reaction SiI* + H* → HI* + Si* on Si-terminated tetragonal MoSi2(112) precovered with 7.3 Si per nm², 1.24 nm² of surface per periodic cell
functional: rev-vdW-DF2
remark: this method missed its lab check on clean surfaces' barriers; an adsorbed state may be short-lived; the surface itself rearranges; the layer rearranges into a lower form than its reference; the search may have missed a lower arrangement of the layer; only an estimate, as no saddle converged
reverse barrier referenced to the products adsorbed separately: 1.12 eV

the reaction Si2H6* → 2 SiH3* on Mo(110) precovered with 5.3 Cl per nm², 1.12 nm² cell
functional: r²SCAN+rVV10//rev-vdW-DF2
remark: the same calculation in rev-vdW-DF2 missed its lab check on clean surfaces' barriers; the layer rearranges into a higher form than its reference, and a lower one may exist
reverse barrier referenced to the products adsorbed separately: 1.29 eV
transition-state energy relative to the gas-phase reactant: -2.54 eV